Computed values

With rev-vdW-DF2, we obtain for Co/Si-terminated CoSi2(110) with S in a subsurface interstitial position (energetically most favourable site up to 2.15 Å into the slab, at 1.2 S atoms per square nanometre) (remark: metastable, as a structure with a displaced host atom lies over 1 eV lower) a vibrational frequency of S in the fixed host (lowest of three modes) of 238 cm⁻¹, a vibrational frequency of S in the fixed host (middle of three modes) of 348 cm⁻¹ and a vibrational frequency of S in the fixed host (highest of three modes) of 362 cm⁻¹.
With r2SCAN meta-GGA, we obtain for a Zn atom (bonded to 4 O; 2.62 Å from the defect) at an O vacancy with one H 2.0 Å away (charge -1; as H on metal; the missing O was bonded to 3 In and 1 Zn; the metals nearest to the vacant site are Zn at 1.5 Å, In at 2.0 Å, In at 2.3 Å, In at 2.8 Å and In at 3.0 Å) in amorphous InZnO_x (In/Zn = 1/1) (remark: such values missed their lab check; a learned potential made the glass; it may ionize in a larger cell; metals trap two of the electrons, and in HSE06 such forms are almost never as stable as charge +1; the sign means little, as η is near 1) a quadrupole coupling C_Q of ⁶⁷Zn of -12.3 MHz and a field-gradient asymmetry η of 0.92.
With B2GP-PLYP-D3(BJ)//ωB97X-D3(BJ), we obtain for the gas-phase dissociative ionization e⁻ + TeCl(NEt2) → Te(NEt2) + Cl⁺ + 2 e⁻ (remark: not checked against measurements) a thermochemical threshold energy at 0 K of 15.55 eV.
With optB88-vdW//rev-vdW-DF2, we obtain for SiHCl3 adsorbed on Co/Si-terminated CoSi(100) precovered with 0.6 iPr-dad per nm² (1.56 nm² cell, iPr-dad: 1,4-diisopropyl-1,4-diazabutadiene) (remark: the same calculation in rev-vdW-DF2 missed its lab check on clean surfaces) an adsorption energy (negative if bound) of -1.82 eV.
With transition-state theory on RPBE//r²SCAN+rVV10, we obtain for the reaction O-SiMe(OMe)2* + O3 → O-Si(OMe)2(OOOMe)* (oxidant's insertion; following O-H* + SiMe(OMe)3 → O-SiMe(OMe)2* + MeOH; the grafted Si is bonded to one O of the surface) on low-cristobalite SiO2(101) with 4.9 single silanol groups per square nanometre (in-plane supercell area 1.63 nm²) (remark: not checked against measurements; a spin crossing wasn't calculated; one determinant describes ozone poorly; other bonds change too) a log10 of the rate of crossing the barrier in s⁻¹ (from the gas at 1 Torr, per free site, 100 °C) of -17.9, a log10 of the rate of crossing the barrier in s⁻¹ (from the gas at 1 Torr, per free site, 200 °C) of -13.8, a log10 of the rate of crossing the barrier in s⁻¹ (from the gas at 1 Torr, per free site, 300 °C) of -11.1 and a log10 of the rate of crossing the barrier in s⁻¹ (from the gas at 1 Torr, per free site, 400 °C) of -9.2.
With DD-r²SCAN, we obtain for a complex of a Ga vacancy and a F interstitial in hexagonal GaN (spin-polarized, total moment 1 μB at charge state -1 and 0 μB at charge state -2) a mass-weighted displacement ΔQ between the charge states (-1/-2) of 2.04 amu^½ Å and a largest displacement of an atom between the charge states (-1/-2) of 0.25 Å.
Calculations on a Zn atom (bonded to 4 O at 1.92 to 2.05 Å) (the higher in coupling of 2 such) in amorphous mixed oxide of indium, gallium and zinc in the atomic proportions 1:3:6 (defect-free quenched configuration #7) with r²SCAN with semicore states (remark: such values missed their lab check; a learned potential made the glass) yield a quadrupole coupling C_Q of ⁶⁷Zn of 29.2 MHz.
Calculations on a complex of F substituting for O and Zn substituting for Sn in rutile SnO2 (ground-state configuration in each charge state) with HSEsol (remark: not checked against measurements) yield a relaxation volume (charge 0) of 1.9 Å³.
Calculations on Mo(CH2CHCH2)4 adsorbed on Mo(110) precovered with 11.4 H per nm² (1.75 nm² cell) with r²SCAN+rVV10//rev-vdW-DF2 (remark: the same calculation in rev-vdW-DF2 missed its lab check on clean surfaces) yield an adsorption energy (negative if bound) of -2.05 eV and a change in adsorption energy from the clean surface (positive if weaker) of 0.89 eV.
With LAK on r²SCAN geometries, we obtain for an O atom (bonded to 4 In; 3.13 Å from the defect) at an O vacancy holding one H (charge -1; as H on metal; the missing O was bonded to 1 In, 1 Ga and 1 Zn; nearest metals Zn at 1.5 Å, Ga at 1.8 Å, In at 2.0 Å, Ga at 2.7 Å and Zn at 3.5 Å) in amorphous mixed oxide of indium, gallium and zinc in the atomic proportions 2:1:1 (remark: such values missed their lab check; a learned potential made the glass; the structure isn't a minimum in HSE06; it may ionize in a larger cell; metals trap two of the electrons, and in HSE06 such forms are almost never as stable as charge +1) a quadrupole coupling C_Q of ¹⁷O of 2.52 MHz.
Calculations on gaseous Ta(CF3)Cl4 (name: tetrachloro(trifluoromethyl)tantalum) with binary-encounter-Bethe (BEB) theory on G0W0 levels//ωB97X-D3(BJ) (remark: not checked against measurements) yield an electron-impact ionization rate coefficient (Maxwellian electrons, kT = 2 eV) of 2.5e-16 m³/s, an electron-impact ionization rate coefficient (Maxwellian electrons, kT = 3 eV) of 2.7e-15 m³/s, an electron-impact ionization rate coefficient (Maxwellian electrons, kT = 5 eV) of 2.2e-14 m³/s and an electron-impact ionization rate coefficient (Maxwellian electrons, kT = 10 eV) of 1.3e-13 m³/s.
With binary-encounter-Bethe (BEB) theory on G0W0 levels//ωB97X-D3(BJ), we obtain for gaseous Cu(nacnac)(CNMe) (name: (N,N'-dimethyl-2,4-pentanediiminato)(methyl isocyanide)copper) (remark: not checked against measurements) a total electron-impact ionization cross section at 50 eV of 33.6 Å², a total electron-impact ionization cross section at 70 eV of 35.9 Å², a total electron-impact ionization cross section at 100 eV of 35.5 Å², a total electron-impact ionization cross section at 200 eV of 29.3 Å², a total electron-impact ionization cross section at 500 eV of 18.0 Å² and a total electron-impact ionization cross section at 1000 eV of 11.2 Å².
With DD-PBE0 on HSE06 geometries, we obtain for a complex of F substituting for O and F substituting for O in MgO (space group Fm-3m) (charge +1, spin 1/2, about D2h symmetry, nucleus: Mg with 5 O at 2.04 to 2.10 Å and 1 F at 2.19 Å, 3.09 Å from the atom with the most spin, mean of 4 alike) (remark: this charge is never the stable one; the isotropic part lacks core polarization) an isotropic ²⁵Mg hyperfine coupling a of -9.95 MHz and an axial ²⁵Mg hyperfine coupling b (A∥ = a + 2b) of -0.38 MHz.
Calculations on a complex of Si on the C site and vanadium substituting for Si in 4H-SiC (space group P6_3mc) (4H polytype, charge -1, C3v symmetry, atom: the defect's Si, with 3 Si and 1 V as neighbours) with RPBE at r²SCAN's lattice yield a single-atom (Einstein) wavenumber (stiffest axis, with all other atoms held) of 472 cm-1.
With r²SCAN-D4//ωB97X-D3(BJ), we obtain for the gas-phase ion-pair formation e⁻ + IrCp(CO)(thf) → Ir(CO)(thf)⁺ + Cp⁻ + e⁻ (thf: tetrahydrofuran) (remark: not checked against measurements) a thermochemical threshold energy at 0 K of 8.38 eV.
Calculations on AlH(CH3)2 adsorbed on Al-terminated Al3Ti(110) precovered with 10.0 Cl per nm² (1.4 nm² cell) with RPBE//rev-vdW-DF2 (remark: the same calculation in rev-vdW-DF2 missed its lab check on clean surfaces; the surface itself rearranges; an adsorbed state may be short-lived; the layer has a lower arrangement that the search missed; may include a further rebuilding of the surface) yield an adsorption energy (negative if bound) of -0.43 eV.